We ran HSEsol on Zr8Au (space group I4/mmm) and found that its density of states within about 0.2 eV of the Fermi level is 0.988 states/eV per atom. When TiRhCu2 (space group I4/mmm) is calculated with DFT (r2SCAN), the density of states within about 0.2 eV of the Fermi level is 0.404 states/eV per atom and the mean Fermi velocity is 4.019 10⁵ m/s. When a (100) film of PdAuSn6Sb2 (about 12 Å thick (on the ordered crystal's own axes), with Pb for the outermost Sn) is calculated with hybrid DFT (HSE06), the density of states within about 0.2 eV of the Fermi level is 0.315 states/eV per atom. When the Fe4Pt2Pd2Ni(100) surface (space group No. 12) (16.1 Å thick) is calculated with DFT (r2SCAN), the density of states within about 0.2 eV of the Fermi level is 0.630 states/eV per atom, the spin polarisation near the Fermi level is -57.31 % and the largest spin moment on one atom is 3.305 μB. We ran DFT (r2SCAN) on the La4YGa5(101) surface (space group No. 123) (7.2 Å thick) and found that its density of states within about 0.2 eV of the Fermi level is 0.695 states/eV per atom. We ran DFT (LDA) on the CaRuRhC2(100) surface (space group No. 119) (14.8 Å thick) and found that its density of states within about 0.2 eV of the Fermi level is 0.383 states/eV per atom. When a (11-20)-oriented slab of TaWC2 (thickness ≈ 7 Å, Nb substituted for the outermost Ta) is calculated with DFT (r2SCAN), the density of states within about 0.2 eV of the Fermi level is 0.532 states/eV per atom. We ran AM05 on the beta-MoB(100) surface (space group No. 63) (6.3 Å thick) and found that its density of states within about 0.2 eV of the Fermi level is 0.669 states/eV per atom. When the Zr5In3(110) surface (space group No. 69) (10.2 Å thick) is calculated with r²SCAN+rVV10, the density of states within about 0.2 eV of the Fermi level is 1.175 states/eV per atom. We ran SG4 on the LaPtGe2(001) surface (space group No. 63) (11.0 Å thick) and found that its density of states within about 0.2 eV of the Fermi level is 0.565 states/eV per atom. When the TiNi5Cu2(100) surface (space group No. 139) (5.4 Å thick) is calculated with DFT (PBEsol), the density of states within about 0.2 eV of the Fermi level is 0.936 states/eV per atom. When the (010) surface of LaCoAl (space group C2/m) (8.9 Å film) is calculated with DFT (PBEsol), the density of states within about 0.2 eV of the Fermi level is 0.909 states/eV per atom. We ran DFT (r2SCAN) on the (100) surface of Ru2Ni3Al5 (space group Cmmm) (4.1 Å film) and found that its density of states within about 0.2 eV of the Fermi level is 0.686 states/eV per atom. We ran SCAN+rVV10 on the AuAsTe(001) surface (space group No. 12) (13.1 Å thick) and found that its density of states within about 0.2 eV of the Fermi level is 0.127 states/eV per atom. We ran BEEF-vdW on the half-Heusler ScPtSn(110) surface (6.7 Å thick) and found that its density of states within about 0.2 eV of the Fermi level is 1.008 states/eV per atom. When the (100) surface of La3Si2C2 (space group I4/mmm) (9.5 Å film) is calculated with DFT (LDA), the density of states within about 0.2 eV of the Fermi level is 0.758 states/eV per atom.